{"compound": "Pb8Te", "space_group": "I4/mmm", "system": "(001) surface, 10.0 Å film", "method": "optPBE-vdW", "density of states N(E) averaged over approximately E_F ± 0.2 eV [states/eV per atom]": 0.520}